DFT results

Q: What does SCAN+rVV10 give for PdO2 (P-3m1)?
A: The atomic volume is 11.1 Å^3/atom.